Compound	Space group	Case	Functional	Result
Li₂MgBi	P4/mmm	-	r²SCAN	lattice constant a 4.354 Å; lattice constant c 4.408 Å
Rb₂Zn₃GeAs₄	C222	S(As) defect, doped with 25% sulfur	GGA-PBEsol	lattice constant a 5.880 Å; lattice constant b 14.05 Å; lattice constant c 5.877 Å; mean distance from the doped site to its 4 nearest neighbours 2.502 Å; change in volume per atom 0.298 %